Calculated properties

- Zn(C2H5)2(ads) on F-precovered Mo(110) with an F areal density of 10.7 × 10^14 cm⁻², simulation cell of 1.12 nm² in the surface plane: rev-vdW-DF2 (remark: the layer rearranges into a higher form than its reference, and a lower one may exist; an adsorbed state may be short-lived; the layer has a lower arrangement that the search missed) q_ads (Bader) -0.03 e, work function change upon adsorption, ΔΦ -0.44 eV, wavenumber of the stiffest harmonic adsorbate mode 3035 cm⁻¹
- elementary step TiBr3* → TiBr2* + Br* over the silicon-terminated (021) facet of C49-phase TiSi2 (axis convention a < c < b): harmonic transition-state theory on RPBE//rev-vdW-DF2 (remark: the surface itself rearranges) log10 of the forward rate coefficient in s⁻¹ at 200 °C 11.4, log10 of the forward rate coefficient in s⁻¹ at 300 °C 11.7, log10 of the forward rate coefficient in s⁻¹ at 400 °C 11.9
- α-cristobalite SiO2(101) with 4.9 Si-CH3 per nm², Cl atom (bonded to Al) of intact adsorbed AlMe2Cl, coverage 0.61 per nm²: PBEsol ΔSCF on r2SCAN+rVV10 geometries (remark: its lab check passed, but had no case like this) Cl 2p3/2 XPS binding energy referred to the vacuum level of the surface before adsorption and calibrated to a single measured peak 203.32 eV
- hexagonal lanthana [P-3m1], vacancy on the oxygen sublattice, lowest-energy structure taken separately for each charge: DFT (r2SCAN) (remark: not checked against measurements) (+/0) CTL above the VBM 3.49 eV, pressure coefficient of the energy separation from the VBM up to the (+1/0) level 14 meV/GPa, pressure coefficient of EC − ε(+1/0) -12 meV/GPa
- gaseous VCl3(OSiMe3): ωB97M-V//PBE0-D3(BJ) multiplicity of the most stable spin state 2
- NbP (niobium phosphide) [I41md], isolated [110] nanowire with a diameter of 0.78 nm, made, 14 atoms/cell, cell formula Nb7P7: DFT (r2SCAN) N_broken/N_bulk for bonds no longer than 3.06 Å in the ideal cut 29 %, undercoordinated atom fraction (as cut, before relaxation) 86 %
- loss of neutral NO from Mo(CO)(NO)⁻ to form Mo(CO)⁻ in the gas phase: ωB97M-V//ωB97X-D3(BJ) (remark: not checked against measurements; the double hybrid and the other functionals disagree; spin-contaminated; a ground state's spin is unsure) D(0 K) 2.85 eV
- the reaction CCCHCHCHCHCHO* + O* → CCCHCHCHCHCO* + OH* on Cu(111): harmonic transition-state theory on optB88-vdW//rev-vdW-DF2 (remark: the same calculation in rev-vdW-DF2 missed its lab check on barriers) log10 of the forward rate coefficient in s⁻¹ per surface site at 200 °C, for unit coverages of the reactants 1.6, log10 of the forward rate coefficient in s⁻¹ per surface site at 300 °C, for unit coverages of the reactants 3.7, log10 of the forward rate coefficient in s⁻¹ per surface site at 400 °C, for unit coverages of the reactants 5.2, log10 of the reverse rate constant in s⁻¹ at 300 °C, per site at unit coverages 1.7
- GaP (gallium phosphide) [F-43m], 1/6[11-2](111) slip, glide-set plane, 2% in-plane biaxial compression: DFT (r2SCAN) (remark: not checked against measurements) unstable stacking fault energy γ_usf with relaxation only normal to the slip plane 1554 mJ/m², fraction of the full slip at which the generalized stacking fault energy peaks, relaxed only along the normal 0.5, ideal shear strength (atoms relaxed only normal to the slip plane) 23.56 GPa, generalized stacking fault energy (GSFE) at the end of the slip path, relaxed only normal to the fault plane 30.2 mJ/m²
- H impurity at the coincidence-matched Rh(111)/bilayer-graphene heterointerface, 0.81 nm² per solute atom, 13:16 coincidence of surface unit cells, 13.9° in-plane rotation, strain in graphene of -1.6% and -1.6%: r2SCAN+rVV10 (remark: not checked against measurements; an idealized interface, with no sites tried inside the graphene) minimum segregation energy over all sites, relative to an interstitial site in bulk Rh (negative if bound) -0.78 eV
- GaAs (gallium arsenide) [F-43m], V_Ga at the As core of the 30° Shockley partial dislocation, Burgers vector 1/6⟨112⟩, line along ⟨110⟩, glide plane (111), core structure: glide set, with its core atoms paired along the line, one defect per 16.0 Å of line: HSE06 on r2SCAN geometries (remark: the same calculation in r2SCAN missed its lab check in Si; includes the potential of a charged line, which depends on the cell) defect–dislocation binding energy at EF = EV + 0.12 eV, positive for attraction 1.06 eV, defect–dislocation binding energy at EF = EV + 0.93 eV, positive for attraction 1.11 eV
- monoclinic zirconium dioxide, carbon-on-oxygen substitution adjacent to a vacancy on the oxygen sublattice, charge +1, spin 1/2, on the O site with 4 Zr at a mean 2.21 Å and the O site with 3 Zr at a mean 2.09 Å, about C1 symmetry, nucleus: Zr with 6 O at 2.06 to 2.32 Å and 1 C at 2.39 Å, 2.39 Å from the atom with the most spin: DD-PBE0 on HSE06 geometries (remark: this charge is never the stable one; the isotropic part is numerically unsure by about 3 MHz; the isotropic part lacks core polarization) ⁹¹Zr isotropic hyperfine coupling constant -17.5 MHz